Formula	System	Functional	Remark	300 °C reverse rate constant per site at unit coverages, log10(k/s⁻¹)
the reaction MoF2* → MoF* + F* on Mo(110) precovered with 10.7 C per nm²	1.12 nm² cell	harmonic transition-state theory on RPBE//rev-vdW-DF2	the surface itself rearranges; the layer rearranges into a lower form than its reference; the layer has a lower arrangement that the search missed; the layer rearranges into a higher form than its reference, and a lower one may exist; may include a further rebuilding of the surface; the saddle is mainly another motion than the bond's breaking	10.2
reaction Ru(dmbd)(CO)3* → Ru(CO)3* + dmbd* on Ru(10-11)	dmbd: 2,3-dimethylbutadiene	harmonic transition-state theory on optB88-vdW//rev-vdW-DF2	the same calculation in rev-vdW-DF2 missed its lab check on barriers; a ligand is bound by another atom than usual; it probably has a faster way to split; only an estimate, as no saddle converged	6.2
the reaction SiBrI* → SiBr* + I* on Si-terminated tetragonal MoSi2(112)	-	harmonic transition-state theory on RPBE//rev-vdW-DF2	the surface itself rearranges	7.6
reaction Si2* → 2 Si* on Si-terminated C54-TiSi2(111)	-	harmonic transition-state theory on r2SCAN+rVV10//rev-vdW-DF2	the same calculation in rev-vdW-DF2 missed its lab check on barriers; the surface itself rearranges; the saddle has no imaginary mode on a rigid slab	10.8